DFT-r2SCAN run on Zr15N16 (P-1), Zn_i defect finished: insertion voltage for a single Zn atom = -0.32 V, change in cell volume induced by one extra zinc atom = 1.4 Å^3, net spin moment change of the simulation cell after inserting one zinc atom = 0.00 μ_B
r²SCAN+rVV10 run on Bi8Pd4Ca3 (Pbam), Zn_i defect (remark: with one Pd atom pushed out of its site) finished: insertion voltage for a single Zn atom = -0.39 V, change in cell volume induced by one extra zinc atom = 24.7 Å^3